Simulation summary

[GGA-PBEsol] HfZrTi₂O₈ in Pm: lattice constant a = 6.213 Å, lattice constant b = 3.882 Å, lattice constant c = 9.245 Å
[GGA-PBE] NaLiCl₂ in P4/mmm, (110) face, 13.4 Å film: electron affinity = 1.3 eV
[LDA] OsCoSb4 in P2/m: shortest distance between two atoms = 2.492 Å
[r²SCAN] elemental thallium in P6₃/mmc, lead substitutional, under -1% of biaxial strain in the (0001) plane, 1 in 36: density of states within about 0.4 eV of the Fermi level = 0.420 states/eV per atom
[LDA] CrSi in P213, (001) surface, 9.2 Å film: density of states within about 0.2 eV of the Fermi level = 1.001 states/eV per atom, spin polarisation near the Fermi level = 5.35 %, largest spin moment on one atom = 1.242 μB
[PBE+D3(BJ)] W₂MoReS₈ in Pm (remark: doubtful): density of states within about 0.4 eV of the Fermi level = 0.329 states/eV per atom
[HSE06@PBE] wolframite-type indium orthotantalate, (010) face, 11.6 Å film: ionization potential = 8.3 eV
[MS2] zinc-blende magnesium monoxide, (110) face, 11.4 Å film: calculated band gap = 3.1 eV [expt.: bulk MgO (magnesia, Fm-3m): band gap 7.8 eV]
[GGA-PBEsol] Si₃Ge₃N₈ in Pm, neutral silicon on the germanium site (site 2 of 3), 28-atom cell, from the pure elements (remark: doubtful: it includes the strain energy of another functional's geometry): defect formation energy = -2.7 eV
[GGA-PBE] β-TaNO in P21/c, F substituting for O, 1 in 8: substitution energy = 0.6 eV
[GGA-PBE] CdHg₄Te₅ in I4̄m2, (100) face, 7.1 Å film: mean distance to the nearest neighbour = 2.828 Å, distance between the film's outermost nuclei = 5.112 Å, shortest distance between two atoms = 2.814 Å
[GGA-PBEsol] calcium dichloride in Fm3̄m, (110) face, 7.0 Å film: ionization potential = 6.0 eV
[LDA] NaBiCl4 in C2/m: lowest optical phonon at the zone centre (negative if imaginary) = 42.14 cm⁻¹
[MACE-MPA-0 (machine-learned potential)] Ag₃Ir in Pm3̄m: energy of formation = 0.4 eV per atom
[PET-OMAD-S (machine-learned potential)] TaV in Cmmm, (100) face, 8.0 Å film: surface energy = 2.6 J/m²
[LDA] Fe2SSe in P4mm, sheet, 2 layers (remark: doubtful): work function = 4.6 eV
[PET-OMat-S+D3(BJ) (machine-learned potential)] NiClI in R3m, two-dimensional crystal, 1 layer: energy of formation = -0.5 eV per atom
[r²SCAN] GaB₅Sb₂As₄ in Cm: mean electron mass = 0.35 electron masses
[GGA-PBEsol] orthorhombic tin difluoride, (001) face, 12.3 Å film: ionization potential = 5.7 eV
[PBE+D3(BJ)] MoSeTe in Pnma, sheet, 1 layer: cleavage energy = 0.6 J/m²
[GGA-PBE] Sn₂Ge₂Te₃Se, two-dimensional crystal (remark: doubtful): ionization potential = 4.5 eV
[r²SCAN] C16 Zr₂Fe, (101) face, 4.2 Å film: mean distance to the nearest neighbour = 2.432 Å, distance between the film's outermost nuclei = 2.614 Å, shortest distance between two atoms = 2.369 Å
[GGA-PBE] AlGaP₂ in P3m1, (112̄0) face, 3.9 Å film: electron affinity = 3.8 eV
[GGA-PBE] HfSn3C4 in P-43m, neutral Sn vacancy, 32-atom cell: mean outward shift of the defect site's first shell of neighbours = 0.240 Å, largest shift of a host atom = 0.245 Å